When an In atom (bonded to 6 O; to 5 O without the defect; 3.19 Å from the defect) at an O vacancy holding one H (charge +1; as H on metal; the missing O was bonded to 3 Ga; nearest metals Ga at 1.7 Å, Ga at 1.9 Å, Ga at 2.2 Å, In at 3.2 Å and Ga at 3.7 Å) in amorphous In-Ga-O with In:Ga = 1:2 is calculated with r2SCAN meta-GGA (remark: not checked against measurements; a learned potential made the glass; includes a lasting rearrangement of the glass; without the cell's charged background, about 0.2 eV higher per unit of positive charge; with the core hole its sign may differ), the initial-state In 1s binding-energy shift (relative to its element's mean in the defect-free film) is 0.22 eV and the initial-state In 1s binding-energy shift (relative to the same atom without the defect) is -0.03 eV.

When an In atom (bonded to 5 O; 2.11 Å from the defect) at an O vacancy holding one H (charge -1; as H on metal; the missing O was bonded to 1 In and 2 Zn; nearest metals Zn at 1.7 Å, Zn at 1.9 Å, In at 2.1 Å, Zn at 3.3 Å and Zn at 3.5 Å) in amorphous In-Zn-O with In:Zn = 1:1 is calculated with HSE06 on r²SCAN geometries (remark: such values missed their lab check, which had only other elements; a learned potential made the glass; it may ionize in a larger cell; metals trap two of the electrons, and in HSE06 such forms are almost never as stable as charge +1; the sign means little, as η is near 1), the quadrupole coupling C_Q of ¹¹⁵In is 263 MHz.

When the reaction Rh(CH2CHCH2)(CO)2* → Rh(CO)2* + CH2CHCH2* on Si-terminated MnP-type RhSi(011) (axes b < a < c) precovered with 3.8 N(CH3)2 per nm² (1.58 nm² cell) is calculated with harmonic transition-state theory on RPBE//rev-vdW-DF2 (remark: the saddle is mainly another motion than the bond's breaking; may be too fast, as any rise to the separated fragments isn't counted), the log10 of the reaction probability per collision from the gas (300 °C, if the layer doesn't block it) is -18.3.

We ran rev-vdW-DF2 on Al(C2H5)2(EtCp) adsorbed on Al-terminated NiAl(100) (remark: this method missed its lab check; an adsorbate's ring lies on the surface, and has nearly left its metal; some starts fell apart, so it may be short-lived) and found that its adsorption energy (negative if bound) is -2.90 eV and its formation energy (against Al(s), CH4(g) and H2(g)) is 6.83 eV.